Simulation summary

Task: estimate the vdW-DF-C09 result for Ge2SbScS5 in No. 156.
Answer: directionally averaged hole effective mass (harmonic mean) 0.559 m₀

Q: What does r2SCAN give for ordered CdBiS2I0.5Br0.5 in No. 8 (+1.2% (001) biaxial strain)?
A: The directionally averaged hole effective mass (harmonic mean) is 1.227 m₀, the strain energy per atom is 1.401 meV per atom and the mean in-plane stress σ∥ (positive = tensile) is 0.777 GPa.

Task: estimate the TPSS result for SnGe2O6 in No. 5 (-2.4% (001) biaxial strain) (remark: doubtful).
Answer: directionally averaged hole effective mass (harmonic mean) 4.081 m₀

Q: What does optB88-vdW give for scheelite-type TcAgO4 in No. 88?
A: The directionally averaged hole effective mass (harmonic mean) is 2.083 m₀.

Q: What does PBE+D3(BJ) give for ordered Sb2Se1.5S1.5 in No. 31?
A: The directionally averaged hole effective mass (harmonic mean) is 1.397 m₀.

Task: estimate the WC result for Al4CdO7 in No. 15 (+2.4% [100] uniaxial strain) (remark: doubtful).
Answer: directionally averaged hole effective mass (harmonic mean) 1.454 m₀

Task: estimate the PBE result for m-ZrO2 (+2% axial strain along [001] at fixed cross-section) (remark: doubtful).
Answer: directionally averaged hole effective mass (harmonic mean) 2.551 m₀

When unstrained CuI (γ, F-43m) is measured, the hole mass is 1.4 m_e.
Task: estimate the r2SCAN result for zinc-blende CuI (-2.25% (111) biaxial strain).
Answer: directionally averaged hole effective mass (harmonic mean) 0.527 m₀, strain energy per atom 7.076 meV per atom and mean in-plane stress σ∥ (positive = tensile) -1.819 GPa

When unstrained CdTe (zincblende, F-43m) is measured, the hole mass is 0.66 m_e.
Q: What does LDA give for wurtzite CdTe in P63mc (-3% biaxial strain in the (0001) plane)?
A: The directionally averaged hole effective mass (harmonic mean) is 0.156 m₀, the strain energy per atom is 14.98 meV per atom and the mean in-plane stress σ∥ (positive = tensile) is -2.442 GPa.

Task: estimate the PBE+D3 result for ordered Sb2Se1.5Te1.5 in No. 31.
Answer: directionally averaged hole effective mass (harmonic mean) 0.799 m₀

Task: estimate the LDA result for HgMg3S4 in P3m1.
Answer: directionally averaged hole effective mass (harmonic mean) 0.432 m₀

Task: estimate the r2SCAN result for Ba2SrHf3O9 in P4/mmm (remark: doubtful).
Answer: directionally averaged hole effective mass (harmonic mean) 1.272 m₀

Task: estimate the LDA result for FeNaCs2F6 in No. 225 (remark: doubtful).
Answer: directionally averaged hole effective mass (harmonic mean) 7.824 m₀

Q: What does PBEsol give for OsSb2 in No. 58 (+1% [100] uniaxial strain) (remark: doubtful: the gap is so narrow that the bands may be inverted)?
A: The directionally averaged hole effective mass (harmonic mean) is 0.412 m₀.

Q: What does PBE give for Zr3HfO8 in P-4m2 (remark: doubtful)?
A: The directionally averaged hole effective mass (harmonic mean) is 1.623 m₀.

Task: estimate the rSCAN result for SiGeAs2O in No. 4.
Answer: directionally averaged hole effective mass (harmonic mean) 0.618 m₀

Q: What does PBEsol give for Cs2SnBr4Cl2 in I4/mmm (remark: doubtful)?
A: The directionally averaged hole effective mass (harmonic mean) is 1.042 m₀.

Task: estimate the PBEsol result for a free-standing 2D crystal of ScTeCl (-1% uniaxial strain along the shortest lattice vector).
Answer: directionally averaged hole effective mass (harmonic mean) 1.530 m₀, strain energy per atom 0.165 meV per atom and in-plane uniaxial stress (+ tensile, − compressive) -0.111 N/m

Q: What does PBE give for ZrSr2O4 in No. 55 (-1% (010) biaxial strain) (remark: doubtful)?
A: The directionally averaged hole effective mass (harmonic mean) is 1.429 m₀.

Task: estimate the PBE+D3(BJ) result for alpha-quartz SiO2 in P3221 (-1.5% biaxial strain in the (11-20) plane) (remark: doubtful).
Answer: directionally averaged hole effective mass (harmonic mean) 2.974 m₀

Task: estimate the LDA result for HfF2I2 in Cmmm (at 1.5 GPa).
Answer: directionally averaged hole effective mass (harmonic mean) 0.614 m₀

Task: estimate the LDA result for Hf2ZrTiO8 in Pmm2 (at 4.5 GPa) (remark: doubtful).
Answer: directionally averaged hole effective mass (harmonic mean) 1.600 m₀

Q: What does PBEsol give for Sr3SeTe2 in No. 187 (lattice fixed to that of Ca3SeTe2)?
A: The directionally averaged hole effective mass (harmonic mean) is 0.464 m₀.

Task: estimate the PBEsol result for a free-standing 2D crystal of PbSeO3 (-0.75% in-plane biaxial strain).
Answer: directionally averaged hole effective mass (harmonic mean) 2.280 m₀